Simulation summary

According to r2SCAN+rVV10, a polar o-phase (Pca21) HfO2 (011) film with 8 layers of metal ions and vacuum on both sides (polarization along c, H2O adsorbed on both sides, 5 per side per 37 Å² surface cell) (remark: not checked against measurements) has a polar displacement ratio u_mid/u_bulk (mid-film component along u_bulk) of 67 %, an in-plane polar displacement of cations relative to anions at the film centre (magnitude) of 0.202 Å and a polar shift of the cation sublattice against the anion sublattice at the slab center, toward the positive face of 0.072 Å.